Calculated properties

a-Ga-Zn-O (cation ratio Ga:Zn = 2:1), O atom (bonded to 3 Ga; 3.49 Å from the defect) at an O vacancy (charge +2; the missing O was bonded to 2 Ga and 1 Zn; nearest metals Zn at 2.6 Å, Ga at 2.9 Å, Ga at 3.0 Å, Ga at 3.1 Å and Ga at 3.2 Å) / r²SCAN (remark: not checked against measurements; a learned potential made the glass; without the cell's charged background, about 0.2 eV higher per unit of positive charge; with the core hole its sign may differ) / initial-state O 1s binding-energy shift (relative to its element's mean in the defect-free film) 0.07 eV / initial-state O 1s binding-energy shift (relative to the same atom without the defect) 0.06 eV